DFT results

With r2SCAN+rVV10, we obtain for the (101) face of Ho(TeO₃)Cl (Pnma, No. 62) a surface energy σ of 0.65 J/m2.
With r²SCAN, we obtain for the (011̄) face of ordered Hf₀.₈₇₅Zr₀.₁₂₅O₂ (P1, No. 1) a surface energy σ of 1.44 J/m2.